O vacancy in the vicinity of the a-In2O3/a-HfO2 interface, 1.0 Å into the amorphous HfO2 from interface 1, at a site bonded to 3 Hf + 1 In; TASK (remark: one site in one model; one charge is only metastable; not converged with the cell's size; a lower structure may be missing; the same calculation in HSE06 missed its lab check); E_t − E_v (+2/+1), a-In2O3 2.85 eV; E_t − E_v (+2/0), a-In2O3 2.44 eV